Simulation summary

ωB97M-V/SMD//B3LYP-D4 run on first intermediate in the aqueous cleavage of the Si-N bond of Si(NH2)3-NH2 (a cluster model of silicon nitride) by HF with H3O⁺, 3 further explicit waters, etchant at 1 mol/L, its parts already together, associative path; at this point: adduct finished: bond order (Wiberg) of the Si–N linkage to the departing fragment = 0.51, IAO charge on the central Si atom = 1.74 e, partial charge on the leaving nitrogen from intrinsic atomic orbital analysis = -0.79 e, Wiberg index of the Si–O bond just formed = 0.48
r2SCAN+rVV10 run on clean W(110) surface, reaction Ta(NMe2)5 → Ta(NMe2)4* + NMe2* (Ta(NMe2)5 = pentakis(dimethylamido)tantalum), in-plane cell area 1.13 nm² (remark: not checked against measurements) finished: ΔE_rxn (separated reactants → adsorbed products, surface annealed) = -4.32 eV
ωB97M-V//PBE0-D3(BJ) run on gas-phase reaction Y(tfac)3 → Y(tfac)2 + tfac, tfac: trifluoroacetylacetonato (remark: not checked against measurements; the functionals disagree widely) finished: enthalpy of bond dissociation at 298 K = 514.3 kJ/mol, reaction Gibbs free energy at 298 K and 1 bar = 455 kJ/mol, reaction Gibbs free energy at 500 K and 1 bar = 410 kJ/mol, reaction Gibbs free energy at 700 K and 1 bar = 365 kJ/mol
DFT-r2SCAN run on Σ3 [1-10] asymmetric tilt grain boundary with boundary planes (55-4) and (-1-18) in bcc Ta finished: largest cavity radius, center to nearest nucleus = 1.99 angstrom
HSE06 ΔSCF on r2SCAN geometries run on Si₂N₂O (disilicon dinitride oxide) (space group Cmc2₁, #36), N-site vacancy (VN), charge +1, atom: O with 2 Si at 1.60 to 1.65 Å, 2.6 Å from the defect (remark: such values missed their lab check) finished: change in oxygen 1s binding energy from its perfect-crystal value = 0.94 eV
RPBE//r2SCAN+rVV10 run on fluorinated monoclinic ZrO2(-111), with 18.0 F per nm², etch step *ZrF5 + HCl(g) → *ZrF5-Cl + H (on 1 O) (HCl splitting its H-Cl bond), A_cell = 1.33 nm² (remark: not checked against measurements; the surface is metastable, as it has a lower form) finished: energy of adsorption before reaction (negative = favourable) = 0.30 eV
HSE06 on r2SCAN+rVV10 geometries run on antipolar orthorhombic (Pbca) HfO2 with Zr on 50% of the cation sites, stress-free, one quasi-random Hf16Zr16O64 cell (remark: not checked against measurements) finished: highest occupied level relative to that of the polar Pca2_1 phase, aligned at the anions = -0.13 eV, conduction band minimum relative to that of the polar Pca21 phase (aligned at the anions) = -0.19 eV
DFT-r2SCAN run on Mn at the Σ9 (111)/(-1-15)[1-10] asymmetric tilt grain boundary in fcc Cu, substituting for Cu 1.2 Å from the boundary plane, one solute atom per 1.00 nm² (remark: this method missed its lab check) finished: solute binding energy relative to a substitutional site in bulk Cu, negative if bound = -0.17 eV